GeC in P-6m2 by PBEsol => unit cell dimension a 3.210 Å, cell parameter along the c axis 5.519 Å